crystal; symmetry; case; experimental value; functional; remark; result
monoclinic C4H6; C2/m; -2.25% (001) biaxial strain; -; SCC-DFTB+LJ (tight binding); -; hole mass (harmonic mean over directions) 1.927 m_e
pyrochlore lanthanum stannate; -; -3% [001] uniaxial strain, lateral dimensions fixed; -; DFT-r2SCAN; -; "hole mass (harmonic mean over directions) 0.971 m_e; energy relative to the unstrained cell 11.31 meV/atom; uniaxial stress, positive in tension -8.773 GPa"
C2H8IN; C2/m; at 4.5 GPa; -; DFT (LDA); doubtful; hole mass (harmonic mean over directions) 1.917 m_e
monoclinic C6H8As2O4S; P21/m; -; -; r²SCAN+D3(BJ); -; hole mass (harmonic mean over directions) 0.681 m_e
triclinic C32H26P2O4; P-1; -; -; HSE06+D3(BJ); doubtful; hole mass (harmonic mean over directions) 9.011 m_e
icosahedral boron arsenide (B6As); -; -; -; MS2; -; hole mass (harmonic mean over directions) 0.579 m_e
2H-YCuO2; P63/mmc; -; -; DFT (LDA); doubtful; hole mass (harmonic mean over directions) 1.586 m_e
tetragonal KGaGeO4; I-4; -2% uniaxial deformation along [110]; -; DFT-PBEsol; doubtful; hole mass (harmonic mean over directions) 4.137 m_e
rhombohedral Ga4Al3P6As; R3m; -0.5% (10-10) biaxial strain; -; DFT-PBEsol; -; "hole mass (harmonic mean over directions) 0.327 m_e; energy relative to the unstrained cell 0.610 meV/atom; mean in-plane stress, positive in tension -0.865 GPa"
monoclinic CdScAlS2Te2; C2; -; -; AM05; -; hole mass (harmonic mean over directions) 0.808 m_e
monoclinic Pb4CdSnS6; P2/m; -; -; HSE12s; doubtful: the gap is so narrow that the bands may be inverted; hole mass (harmonic mean over directions) 0.084 m_e
tetragonal OCl2; I41/amd; pressure: 2 GPa; -; EV93; doubtful; hole mass (harmonic mean over directions) 2.490 m_e
monoclinic Hf2PtS2Se4; Cm; -2% uniaxial deformation along [001]; -; rev-vdW-DF2; doubtful; hole mass (harmonic mean over directions) 0.410 m_e
rhombohedral HgWF6; R-3; -; -; r²SCAN-L; doubtful; hole mass (harmonic mean over directions) 3.595 m_e
Li2SnGeSe4; Cm; -; -; DFT-HSE06; doubtful; hole mass (harmonic mean over directions) 0.415 m_e
C8H32N4O16P4; I-4; at 4 GPa; -; rVV10; doubtful; hole mass (harmonic mean over directions) 5.832 m_e
SnSiGeO6; P1; +1.6% biaxial strain in the (010) plane; -; DFT-r2SCAN; doubtful; hole mass (harmonic mean over directions) 4.377 m_e
trigonal ZrSn2Se6; P-3m1; -; -; r²SCAN+D3(BJ); -; "hole mass (harmonic mean over directions) 0.312 m_e; shear modulus (Hill average) 21.01 GPa; Young's modulus (Hill average) 52.07 GPa; elastic constant C11 114.4 GPa; elastic constant C12 28.15 GPa"
chalcopyrite cadmium tin diphosphide; -; -; -; DFT-r2SCAN; -; hole mass (harmonic mean over directions) 0.154 m_e
InAl7As7P; Cm; -3% biaxial strain in the (100) plane; -; DFT-PBEsol; -; "hole mass (harmonic mean over directions) 0.260 m_e; energy relative to the unstrained cell 21.37 meV/atom; mean in-plane stress, positive in tension -5.061 GPa"
tetragonal BaIn2O4; I4/mmm; -; -; DFT (LDA); -; hole mass (harmonic mean over directions) 1.377 m_e
tetragonal CsSiN; P4/nmm; -; -; DFT-PBEsol; -; hole mass (harmonic mean over directions) 2.055 m_e
hexagonal RuN3O3I; P63mc; -; -; HSE06+D3; doubtful; hole mass (harmonic mean over directions) 3.555 m_e
trigonal In4Ga2Te3Se3; P3m1; -; -; mBEEF; -; hole mass (harmonic mean over directions) 0.252 m_e
monoclinic ScBr2I; C2/m; -1.2% (001) biaxial strain; -; DFT-r2SCAN; doubtful; hole mass (harmonic mean over directions) 0.822 m_e
orthorhombic C3H20N4S10; Fmm2; -; -; DFT (LDA); doubtful; hole mass (harmonic mean over directions) 4.668 m_e
monoclinic C5H5FIN; P21/m; -; -; r²SCAN+D3(BJ); doubtful; hole mass (harmonic mean over directions) 2.336 m_e
tetragonal LiSr2AuO4; P4/mmm; ε_biax = +2% in the (001) plane, all other strains zero; -; WC; -; hole mass (harmonic mean over directions) 1.331 m_e
C16H14IN3S2; P1; at 4.5 GPa; -; r²SCAN+D3(BJ)-ATM; -; hole mass (harmonic mean over directions) 6.240 m_e
C17H10N5O8Se4; P-1; on the lattice of C17H10N5O8S4; -; rMS-RPBEl; -; hole mass (harmonic mean over directions) 1.880 m_e
tetragonal CaPbMo2O8; I-4; -; -; SCAN; -; "hole mass (harmonic mean over directions) 1.896 m_e; median energy of the optical transitions 7.255 eV"
beta-aluminium titanate; Cmcm; -; Young's modulus = 17 GPa (ceramic), Poisson's ratio = 0.3 (300 to 1260 K, mean over range, likely microcracked ceramic); DFT-PBEsol; -; "hole mass (harmonic mean over directions) 1.028 m_e; shear modulus (Hill average) 99.19 GPa; Young's modulus (Hill average) 254.2 GPa; Poisson's ratio (Hill average) 0.282; longitudinal speed of sound in a polycrystal 9.373 km/s"